DFT results

PtAl2 in Fm-3m, fluorite-type structure, in uniaxial strain normal to (110), lateral lattice held by r2SCAN (remark: not checked against measurements; in r2SCAN an instability sets in before the peak) → ideal strength in uniaxial strain (first peak of the true stress) 25.9 GPa, engineering tensile strain at the peak stress 24 %, ratio of the ideal strength to the longitudinal modulus 0.127
InAs in #216, in uniaxial strain normal to (111), lateral lattice held by RPBE (remark: not checked against measurements) → ideal strength in uniaxial strain (first peak of the true stress) 7.17 GPa, engineering tensile strain at the peak stress 14 %